First-principles data

Task: estimate the r2SCAN meta-GGA result for LaCuNb2O7 in No. 119.
Answer: magnetic moment 0.0 μ_B/atom

Q: What does rev-vdW-DF2 give for BiSb in No. 160?
A: The magnetic moment is 0.0 μ_B/atom.

Task: estimate the r2SCAN meta-GGA result for Ti4SiC2 in No. 63.
Answer: magnetic moment 0.0 μ_B/atom

Q: What does r2SCAN+rVV10 give for ScPS4 in No. 82?
A: The magnetic moment is 0.0 μ_B/atom.

Task: estimate the HSE06 hybrid DFT result for Y2Cu2O5 in No. 33 (remark: the magnetic order is undecided).
Answer: magnetic moment 0.0 μ_B/atom

Q: What does HSE06 hybrid DFT give for CoF3 in No. 167?
A: The magnetic moment is 0.0 μ_B/atom.

Task: estimate the r2SCAN meta-GGA result for α-Ti2O3.
Answer: magnetic moment 0.0 μ_B/atom

Task: estimate the DFT (PBEsol) result for Fe3Co4Ga in No. 123.
Answer: magnetic moment 1.8 μ_B/atom

Q: What does r2SCAN meta-GGA give for ZnIn2SnN4 in I-42m?
A: The magnetic moment is 0.0 μ_B/atom.

Q: What does r2SCAN meta-GGA give for CaGd4O7 in No. 2 (remark: the magnetic order is undecided)?
A: The magnetic moment is 0.3 μ_B/atom.

Q: What does r2SCAN meta-GGA give for AgZnInTe3 in C222?
A: The magnetic moment is 0.0 μ_B/atom.

Task: estimate the r2SCAN meta-GGA result for Cu2HgSiSeS3 in Cm.
Answer: magnetic moment 0.0 μ_B/atom

Q: What does r2SCAN+rVV10 give for As2TeSe2 in P21/c?
A: The magnetic moment is 0.0 μ_B/atom.

Task: estimate the r2SCAN+U result for MgV2O5 in No. 63.
Answer: magnetic moment 0.0 μ_B/atom

Task: estimate the r2SCANh result for ordered Sr0.25Ca0.75O in No. 65.
Answer: magnetic moment 0.0 μ_B/atom

Q: What does r2SCAN+rVV10 give for Mg5O(OH)8 in P-3m1?
A: The magnetic moment is 0.0 μ_B/atom.